intermetallic TiSn4 (#65); HSE06+D3(BJ); volume per atom: 23.7 Å³/atom
titanium molybdenum nitride Ti2MoN3 (#71), at a pressure of 3 GPa; LDA; volume per atom: 9.3 Å³/atom
intermetallic HfNi7 (#187); r²SCAN; volume per atom: 11.6 Å³/atom
Ge4Si7C (#6); r²SCAN; volume per atom: 19.1 Å³/atom